Computed values

With DFT (LDA), we obtain for the (010) surface of CdHg₄ZnS₆ (Cm, #8) (12.2 Å film) an electron affinity (EA) of 5.13 eV.

Calculations on the (100) surface of ordered In₀.₂Ga₀.₈P₀.₄As₀.₆ (I4̄m2, #119) (8.0 Å film) with DFT-PBEsol yield an electron affinity (EA) of 4.08 eV.

With DFT-PBEsol, we obtain for the (110) surface of CaMgF₄ (C2/c, #15) (9.6 Å film) an electron affinity (EA) of 1.08 eV.

Calculations on the (100) surface of Ga₄AlN₃P₂ (C2, #5) (3.8 Å film) with hybrid DFT (HSE06) yield an electron affinity (EA) of 4.54 eV.

With r2SCAN+D3(BJ)-ATM, we obtain for the (001) surface of Cs₃H₂F (Immm, #71) (13.0 Å film) an electron affinity (EA) of 0.36 eV.

With HSE12, we obtain for a (001)-oriented film of CsLiPbSe₂ (about 10 Å thick (on the ordered crystal's own axes), with Tl for the outermost Cs) an electron affinity (EA) of 3.35 eV.

With AM05, we obtain for the (100) surface of orthorhombic bismuth(III) fluoride (13.0 Å film) an electron affinity (EA) of 2.78 eV.

With DFT-PBEsol, we obtain for the (111) surface of caesium zirconium chloride (Fm3̄m, #225) (12.0 Å film) an electron affinity (EA) of 3.15 eV.

With hybrid DFT (HSE06), we obtain for the (10-10) surface of LiSbF6 (R-3) (4.5 Å film) an electron affinity (EA) of 5.88 eV.

With DFT-PBEsol, we obtain for the (100) surface of Sr₂HgAsSb (Cmc2₁, #36) (4.6 Å film) an electron affinity (EA) of 3.16 eV.

With DFT-PBEsol, we obtain for the (010) surface of YScInN₃ (Pmmn, #59) (7.1 Å film) an electron affinity (EA) of 2.73 eV.

Calculations on the (112̄0) surface of KCaSbI₆ (P312, #149) (3.9 Å film) with hybrid DFT (HSE06) yield an electron affinity (EA) of 4.02 eV.

With DFT-PBEsol, we obtain for a (110)-oriented film of Sr₂AuBi (about 8 Å thick, with As for the outermost Bi) an electron affinity (EA) of 2.82 eV.

With r2SCAN+D4, we obtain for the (112̄0) surface of ordered Ga₀.₂₅Al₀.₇₅P₀.₇₅As₀.₂₅ (P3m1, #156) (9.7 Å film) an electron affinity (EA) of 3.82 eV.

With hybrid DFT (HSE06), we obtain for the (11-20) surface of Sc2PAs (P63/mmc) (7.5 Å film) (remark: doubtful: this k-mesh is coarse for a metal) an electron affinity (EA) of 4.06 eV.

With hybrid DFT (HSE06), we obtain for the (110) surface of potassium tetrafluoropalladate(II) (C2/m, #12) (5.0 Å film) an electron affinity (EA) of 1.55 eV.

Calculations on the (112̄0) surface of YZnAsO (R3̄m, #166) (7.8 Å film) with DFT (LDA) yield an electron affinity (EA) of 3.11 eV.

Calculations on the (001) surface of CsAuSe₃ (C2/c, #15) (14.1 Å film) with HISS+SOC yield an electron affinity (EA) of 3.03 eV.

Calculations on a (100)-oriented film of BaMgAsF (about 11 Å thick (on the ordered crystal's own axes), with P for the outermost As) with DFT (r2SCAN) yield an electron affinity (EA) of 2.05 eV.

Calculations on the (112̄0) surface of ordered KHgAs₀.₅Sb₀.₅ (P3m1, #156) (7.0 Å film) with DFT (r2SCAN) yield an electron affinity (EA) of 3.53 eV.

Calculations on a two-dimensional structure of hafnium(IV) sulfide (R3̄m, #166) (3 layers) with DFT (LDA) yield an electron affinity (EA) of 5.62 eV.

With hybrid DFT (HSE06), we obtain for a (10-10) film of Na3Ba3As2Bi (about 7 Å thick (on the ordered crystal's own axes), with Ca for the outermost Ba) an electron affinity (EA) of 2.61 eV.

Calculations on the (11-20) surface of NaLiZnTe2 (P3m1) (6.6 Å film) with r2SCAN+SOC yield an electron affinity (EA) of 2.96 eV.

With r2SCAN+rVV10, we obtain for a two-dimensional structure of TiSn₃S₃Se₅ (Pm, #6) (1 layer) (remark: doubtful) an electron affinity (EA) of 5.92 eV.

With DFT-PBEsol, we obtain for the (100) surface of ordered LaP₀.₂As₀.₈ (Immm, #71) (8.6 Å film) an electron affinity (EA) of 3.28 eV.

Calculations on a (100)-oriented film of K₂CdGeSe₄ (about 8 Å thick (on the ordered crystal's own axes)) with hybrid DFT (HSE06) yield an electron affinity (EA) of 3.58 eV.

Calculations on the (11-20) surface of InAl3PAs3 (P3m1) (4.0 Å film) with HISS yield an electron affinity (EA) of 3.47 eV.

With hybrid DFT (HSE06), we obtain for the (112̄0) surface of BaCo₂F₆ (P3̄1m, #162) (10.6 Å film) an electron affinity (EA) of 1.94 eV.

With DFT-PBEsol, we obtain for the (010) surface of SrSO3 (P21/m) (10.5 Å film) an electron affinity (EA) of 2.00 eV.

With DFT-PBEsol, we obtain for the (112̄0) surface of CsAgSnCl₆ (P312, #149) (10.2 Å film) an electron affinity (EA) of 4.94 eV.

Calculations on the (110) surface of MgZrN₂ (I4₁/amd, #141) (7.9 Å film) with DFT-PBEsol yield an electron affinity (EA) of 3.09 eV.

Experiment gives BeO (P63mc) an electron affinity of 1.5 eV. Calculations on the (110) surface of zinc-blende beryllium monoxide (8.1 Å film) with hybrid DFT (HSE06) yield an electron affinity (EA) of 1.03 eV.